Calculated properties

* rutile SnO₂, nitrogen–vacancy complex (N_O–V_O), charge +1, atom: Sn with 1 N at 1.99 Å and 4 O at 1.99 to 2.07 Å, 2.0 Å from the defect: r2SCAN meta-GGA Sn Bader charge q (ground state) 2.38 e, defect-induced change in the Bader charge on tin -0.20 e